First-principles data

RPBE on r²SCAN geometries predicts that Au substituted at the Mo position in non-crystalline Mo2C (mean over sites) (remark: not checked against measurements; a learned potential made the glass) has a ΔE_sub, reference: bulk Au, bulk Mo of 1.31 eV. r2SCAN predicts that Sn on Pd's site in amorphous Pd80Si20 (mean over sites) (remark: not checked against measurements; a learned potential made the glass) has a ΔE_sub, reference: bulk Sn, bulk Pd of -0.04 eV. rev-vdW-DF2 predicts that H in place of one Mo atom 2.3 Å below the Mo/Si-terminated tetragonal MoSi2(110) surface (H sits at the side of the vacancy, whose formation is included) (remark: this method missed its lab check on pure metals) has a substitutional formation energy of H on the Mo site relative to ½ H2(g) and bulk Mo of 3.80 eV and an impurity segregation energy, E(this site) − E(same site type 4.6 Å deep) of -0.32 eV. r2SCAN gives Re substituted at the Ru position in non-crystalline Ru70Ta30 (mean over sites) (remark: not checked against measurements; a learned potential made the glass) a ΔE_sub, reference: bulk Re, bulk Ru of 0.18 eV. RPBE on rescaled rev-vdW-DF2 geometries gives substitutional Hf on the Ta site 0.9 Å below the N-terminated ε-TaN(10-11) surface (remark: the same calculation in rev-vdW-DF2 missed its lab check on pure metals) a ΔE_sub (Hf from Hf(s), Ta to Ta(s)) of -0.92 eV and an impurity segregation energy, E(this site) − E(same site type 3.3 Å deep) of -0.32 eV. r2SCAN predicts that Si substituted at the Zr position in non-crystalline Cu50Zr50 (mean over sites) (remark: not checked against measurements; a learned potential made the glass; only 1 site gave a value) has a ΔE_sub, reference: bulk Si, bulk Zr of -0.23 eV. RPBE on r²SCAN geometries predicts that Be substituted at the Ru position in non-crystalline Ru50Ta50 (mean over sites) (remark: not checked against measurements; a learned potential made the glass; only 2 sites gave a value) has a ΔE_sub, reference: bulk Be, bulk Ru of -0.11 eV. r²SCAN+rVV10 on rescaled rev-vdW-DF2 geometries predicts that Ir_Rh in RhAl(110) (Al/Rh-terminated, site depth 0.2 Å) (remark: the same calculation in rev-vdW-DF2 missed its lab check on pure metals) has a ΔE_sub (Ir from Ir(s), Rh to Rh(s)) of 0.19 eV. RPBE on r²SCAN geometries gives Au on Ru's site in amorphous Ru46W28N26 (mean over sites) (remark: not checked against measurements; a learned potential made the glass; only 2 sites gave a value) a ΔE_sub, reference: bulk Au, bulk Ru of 0.69 eV. BEEF-vdW on rescaled rev-vdW-DF2 geometries predicts that the Ir_Mo defect 3.0 Å below the Mo(100) surface (remark: the same calculation in rev-vdW-DF2 missed its lab check on pure metals) has a ΔE_sub (Ir from Ir(s), Mo to Mo(s)) of 0.36 eV and an impurity segregation energy, E(this site) − E(same site type 4.6 Å deep) of 0.27 eV. BEEF-vdW on rescaled rev-vdW-DF2 geometries gives Sb_Al in NiAl(100) (Al termination, depth 2.9 Å) (remark: the same calculation in rev-vdW-DF2 missed its lab check on pure metals; the clean slab may be magnetic) a ΔE for host + SbH3(g) → host with Sb in place of one Al + 3/2 H2(g) + Al(s) of 0.79 eV. BEEF-vdW on rescaled rev-vdW-DF2 geometries gives Ti in place of one Si atom 5.0 Å below the Si/Ti-terminated TiSi(210) surface (axes b < c < a) (remark: the same calculation in rev-vdW-DF2 missed its lab check on pure metals) a ΔE_sub (Ti from Ti(s), Si to Si(s)) of 2.66 eV. RPBE on r²SCAN geometries gives Zn substituted at the Nb position in non-crystalline Ni60Nb40 (mean over sites) (remark: not checked against measurements; a learned potential made the glass; only 2 sites gave a value) a ΔE_sub, reference: bulk Zn, bulk Nb of 0.23 eV. BEEF-vdW on rescaled rev-vdW-DF2 geometries gives Ta_Ti defect at a depth of 4.5 Å in Si-terminated C49-TiSi2(021) (axes a < c < b) (remark: the same calculation in rev-vdW-DF2 missed its lab check on pure metals; the real surface would probably be partly covered by its own adatoms) a ΔE_sub (Ta from Ta(s), Ti to Ti(s)) of 0.55 eV. RPBE on rescaled rev-vdW-DF2 geometries gives Al-terminated Al3Ta(110) with one Al atom in the surface plane replaced by Pd (remark: the same calculation in rev-vdW-DF2 missed its lab check on pure metals) a ΔE_sub (Pd from Pd(s), Al to Al(s)) of -0.44 eV and an impurity segregation energy, E(this site) − E(same site type 5.3 Å deep) of -0.15 eV. RPBE on r²SCAN geometries gives Ga on W's site in amorphous Ni55W45 (mean over sites) (remark: not checked against measurements; a learned potential made the glass; only 1 site gave a value) a ΔE_sub, reference: bulk Ga, bulk W of -0.10 eV. RPBE on r²SCAN geometries predicts that B substituted at the Ru position in non-crystalline Ru50Zr50 (mean over sites) (remark: not checked against measurements; a learned potential made the glass) has a ΔE_sub, reference: bulk B, bulk Ru of 0.35 eV. RPBE on r²SCAN geometries gives Ge substituted at the W position in non-crystalline W39Si23N38 (mean over sites) (remark: not checked against measurements; a learned potential made the glass) a ΔE_sub, reference: bulk Ge, bulk W of 0.74 eV. RPBE on r²SCAN geometries predicts that Mg on Zr's site in amorphous Ni50Zr50 (mean over sites) (remark: not checked against measurements; a learned potential made the glass; only 2 sites gave a value) has a ΔE_sub, reference: bulk Mg, bulk Zr of 0.31 eV. r²SCAN+rVV10 on rescaled rev-vdW-DF2 geometries predicts that Ir in place of one Rh atom 2.2 Å below the Rh(111) surface (remark: the same calculation in rev-vdW-DF2 missed its lab check on pure metals; the slab may have a lower magnetic state) has a ΔE_sub (Ir from Ir(s), Rh to Rh(s)) of -0.08 eV and an impurity segregation energy, E(this site) − E(same site type 4.3 Å deep) of 0.00 eV. r²SCAN+rVV10 on rescaled rev-vdW-DF2 geometries predicts that H_Sc in ScSi(010) (Sc termination, depth 4.8 Å) (axes c < a < b, H sits at the side of the vacancy, whose formation is included) (remark: the same calculation in rev-vdW-DF2 missed its lab check on pure metals) has a substitutional formation energy of H on the Sc site relative to ½ H2(g) and bulk Sc of 3.21 eV. RPBE on rescaled rev-vdW-DF2 geometries gives Pd in place of one Al atom in the top plane of the Al/Co-terminated CoAl(110) surface (remark: the same calculation in rev-vdW-DF2 missed its lab check on pure metals) a ΔE_sub (Pd from Pd(s), Al to Al(s)) of 1.32 eV and an impurity segregation energy, E(this site) − E(same site type 4.1 Å deep) of -0.71 eV. r2SCAN predicts that Sn on Zr's site in amorphous ZrB2 (mean over sites) (remark: not checked against measurements; a learned potential made the glass) has a ΔE_sub, reference: bulk Sn, bulk Zr of 3.58 eV. PBEsol on r²SCAN geometries gives V substituted at the Ti position in non-crystalline Ti47N33O20 (mean over sites) (remark: not checked against measurements; a learned potential made the glass) a ΔE_sub, reference: bulk V, bulk Ti of 1.23 eV. RPBE on r²SCAN geometries predicts that Mg substituted at the W position in non-crystalline W4N (mean over sites) (remark: not checked against measurements; a learned potential made the glass) has a ΔE_sub, reference: bulk Mg, bulk W of 0.77 eV. r2SCAN gives Li substituted at the Cu position in non-crystalline Cu50Zr50 (mean over sites) (remark: not checked against measurements; a learned potential made the glass) a ΔE_sub, reference: bulk Li, bulk Cu of 1.07 eV. RPBE on rescaled rev-vdW-DF2 geometries gives substitutional Ga at a lattice site 1.7 Å below the ferromagnetic Ni(100) surface (remark: the same calculation in rev-vdW-DF2 missed its lab check on pure metals) a substitution energy of Ga for Ni (Ga referenced to gas-phase GaH3 minus 3/2 H2, Ni to ferromagnetic bulk Ni) of -2.03 eV and an impurity segregation energy, E(this site) − E(same site type 5.2 Å deep) of 0.07 eV. BEEF-vdW on rescaled rev-vdW-DF2 geometries gives the Pd_Ru defect 3.0 Å below the Ru(10-10) surface (remark: the same calculation in rev-vdW-DF2 missed its lab check on pure metals) a ΔE_sub (Pd from Pd(s), Ru to Ru(s)) of 0.67 eV and an impurity segregation energy, E(this site) − E(same site type 4.6 Å deep) of 0.15 eV. r²SCAN+rVV10 on rescaled rev-vdW-DF2 geometries predicts that Rh-for-Ti substitution at one site 2.2 Å below the TiN(100) surface (remark: the same calculation in rev-vdW-DF2 missed its lab check on pure metals) has a ΔE_sub (Rh from Rh(s), Ti to Ti(s)) of 5.43 eV and an impurity segregation energy, E(this site) − E(same site type 4.2 Å deep) of -0.39 eV. rev-vdW-DF2 predicts that Pd_Si in NiSi(010) (Ni/Si-terminated, site depth 1.6 Å) (axes b < a < c) (remark: this method missed its lab check on pure metals; a host atom moved far off its site) has a ΔE_sub (Pd from Pd(s), Si to Si(s)) of 0.76 eV and an impurity segregation energy, E(this site) − E(same site type 5.0 Å deep) of -0.69 eV. rev-vdW-DF2 gives Si/Ti-terminated Ti5Si3(0001) with one Si atom 2.6 Å below the surface replaced by In (remark: this method missed its lab check on pure metals) a ΔE for host + InH3(g) → host with In in place of one Si + 3/2 H2(g) + Si(s) of 0.06 eV. r2SCAN gives Mg substituted at the Hf position in non-crystalline Hf41Si11N48 (mean over sites) (remark: not checked against measurements; a learned potential made the glass) a ΔE_sub, reference: bulk Mg, bulk Hf of 1.36 eV.